DFT results

According to BEEF-vdW, Ir6MnTi5 [Immm, no. 71] has a DOS within ~0.4 eV of E_F of 0.623 states/eV per atom, a spin polarization near the Fermi level of -7.75 % and a highest spin moment of any atom of 2.287 μB.
According to optB86b-vdW, a neutral La vacancy (next to 4 As, 4 Ge and 8 Pd) in La2Pd4Ge3As [P4mm] (30-atom cell) has a DOS within ~0.4 eV of E_F of 0.589 states/eV per atom.
At the LDA level, MnS2Sc [P4/mmm, no. 123] shows a DOS within ~0.4 eV of E_F of 0.600 states/eV per atom, a spin polarization near the Fermi level of -42.79 %, a highest spin moment of any atom of 3.421 μB and a ΔH_mix relative to ScS (Fm-3m) and MnS (Fm-3m) of -7.684 meV/atom.
At the r2SCAN level, Ti substituting for Nb (Ti_Nb) in BNbNi [P-62m, no. 189] (sublattice concentration 1/9) (remark: doubtful: the average over energy may be far from the value at the Fermi level itself, and can even change the other way) shows a DOS within ~0.4 eV of E_F of 0.594 states/eV per atom.
According to MVS, HfPdPtSc [F-43m, no. 216] has a DOS within ~0.4 eV of E_F of 0.801 states/eV per atom.
According to r2SCAN+SOC, a neutral N vacancy in Sr2PtNSb [P4/mmm] (30-atom cell) has a DOS within ~0.4 eV of E_F of 0.349 states/eV per atom.
According to optB88-vdW, 2H-niobium(IV) telluride has a DOS within ~0.4 eV of E_F of 0.789 states/eV per atom.
According to PBEsol, Al7Ga5 [C2/m, no. 12] has a DOS within ~0.4 eV of E_F of 0.402 states/eV per atom.
At the HSEsol level, a neutral vacant Y site (Vac_Y) (14-fold site) in RuY8 [P-62m, no. 189] (supercell of 27 atoms) shows a DOS within ~0.4 eV of E_F of 0.970 states/eV per atom.
According to r2SCAN+SOC, CuMgS4Sn [Imma, no. 74] has a DOS within ~0.4 eV of E_F of 0.666 states/eV per atom.
According to r2SCAN+SOC, Pb substituting for Ag (Pb_Ag) in AgHfZr [P4/nmm, no. 129] (sublattice concentration 1/8) has a DOS within ~0.4 eV of E_F of 0.856 states/eV per atom.
At the r2SCAN level, Ag2LaY3 [P4/mmm, no. 123] shows a DOS within ~0.4 eV of E_F of 1.046 states/eV per atom, a Voigt–Reuss–Hill shear modulus of 23.29 GPa, an E_VRH of 60.04 GPa, an elastic stiffness c11 of 78.10 GPa, an elastic stiffness c12 of 35.75 GPa and an elastic stiffness c13 of 34.75 GPa.
At the LDA level, P substituting for Se in Co3Se4 [I41/amd] (1 in 16) shows a DOS within ~0.4 eV of E_F of 0.719 states/eV per atom.
At the HSE12s level, a neutral Ta-on-Mn antisite (Ta_Mn) in MnTa3 [Pm-3n, no. 223] (supercell of 32 atoms) (remark: doubtful: the cells may be in different spin or electronic states, so their differences needn't come from the stated change) shows a DOS within ~0.4 eV of E_F of 0.703 states/eV per atom.
At the PBEsol level, Nb substituting for U (Nb_U) in GaPd2U [Pnma, no. 62] (12.5% Nb doping) shows a DOS within ~0.4 eV of E_F of 1.676 states/eV per atom, a spin polarization near the Fermi level of 63.42 %, a net spin magnetisation per cell of 14.97 μB and a highest spin moment of any atom of 1.958 μB.
According to r2SCAN, Bi substituting for Si (5-fold site) in BaPdSi3 [I4mm] (1 in 15) has a DOS within ~0.4 eV of E_F of 0.320 states/eV per atom.
According to r2SCAN, a neutral Hg vacancy in EuHg [Pm-3m] (32-atom cell) (remark: doubtful) has a DOS within ~0.4 eV of E_F of 2.290 states/eV per atom.
At the r2SCAN level, a neutral vacant Si site (Vac_Si) (3-fold site) in Sc3Si5 [P1, no. 1] (supercell of 32 atoms) shows a DOS within ~0.4 eV of E_F of 0.372 states/eV per atom.
At the PBEsol level, B2 CoTi [Pm-3m, no. 221] shows a DOS within ~0.4 eV of E_F of 1.130 states/eV per atom, a spin polarization near the Fermi level of 13.29 % and a highest spin moment of any atom of 0.785 μB.
According to LDA, A15 Cr3Pt has a DOS within ~0.4 eV of E_F of 1.393 states/eV per atom.
At the PBEsol level, NiS2Te [R-3m, no. 166] shows a DOS within ~0.4 eV of E_F of 0.683 states/eV per atom.
According to r2SCAN, Sn substituting for Pd (Sn_Pd) in In3Pd2 [P-3m1, no. 164] (8.33% Sn doping) has a DOS within ~0.4 eV of E_F of 0.239 states/eV per atom.
According to HSE06, Cu substituting for Pd in Ti3Pd [Pm-3n] (1 in 8) has a DOS within ~0.4 eV of E_F of 0.844 states/eV per atom.
According to r2SCAN, NbTa5 [R-3m, no. 166] has a DOS within ~0.4 eV of E_F of 0.963 states/eV per atom and an alloy formation energy referenced to the Fd-3m phases of niobium and tantalum of -10.20 meV/atom.
At the r2SCAN+D3(BJ)+SOC level, Ag substituting for Ir (Ag_Ir) (6-fold site) in Ir7La3Pd2 [C2/m, no. 12] (sublattice concentration 1/21) shows a DOS within ~0.4 eV of E_F of 0.699 states/eV per atom.
According to PBEsol, Au12InSb3 [Fmm2, no. 42] has a DOS within ~0.4 eV of E_F of 0.305 states/eV per atom.
At the HISS level, Ta2Ti3WMo10 [Pmmm] shows a DOS within ~0.4 eV of E_F of 0.723 states/eV per atom.
At the r2SCAN level, MgP2Pd5Sr [P4/mmm, no. 123] shows a DOS within ~0.4 eV of E_F of 0.313 states/eV per atom.
At the HSE06 level, a neutral N-on-C antisite (N_C) (site 1 of 4) in C4Hf6N3Nb [Cm, no. 8] (supercell of 42 atoms) shows a DOS within ~0.4 eV of E_F of 0.179 states/eV per atom.
According to LDA, I substituting for S (I_S) (site 2 of 2) in Ge2PS3Sc6 [P-1, no. 2] (sublattice concentration 1/9) has a DOS within ~0.4 eV of E_F of 0.300 states/eV per atom.
At the r2SCAN+rVV10 level, a neutral Pd-on-Ni antisite (Pd_Ni) in NiPdSrZn [R3m, no. 160] (supercell of 32 atoms) shows a DOS within ~0.4 eV of E_F of 0.454 states/eV per atom.
At the HSE06 level, V substituting for Ta in TaNb3Mo [P-1] (1 in 6) shows a DOS within ~0.4 eV of E_F of 0.896 states/eV per atom.